Simulation summary

individual Ru adatom at the Re(0001) B-step with triangular microfacets
functional: transition-state theory on r2SCAN+rVV10
remark: this method missed its lab check on barriers; the prefactor is assumed, and may be tenfold off
exchange rate per path for step descent at 25 °C: 8.8 s⁻¹
exchange rate per path for step descent at 100 °C: 1900 s⁻¹
exchange rate per path for step descent at 250 °C: 910000 s⁻¹
exchange rate per path for step descent at 400 °C: 2.8e+07 s⁻¹

isolated Ir adatom at the A-type step (square microfacet) of Ti(0001)
functional: transition-state theory on RPBE with PBEsol's prefactor
remark: the same calculation in r2SCAN+rVV10 missed its lab check on barriers; the adatom is metastable, as it's lower once it enters or rearranges the surface; the prefactor is assumed, and may be tenfold off
exchange rate per path for step descent at 25 °C: 300 s⁻¹
exchange rate per path for step descent at 100 °C: 29000 s⁻¹
exchange rate per path for step descent at 250 °C: 5.2e+06 s⁻¹
exchange rate per path for step descent at 400 °C: 9.2e+07 s⁻¹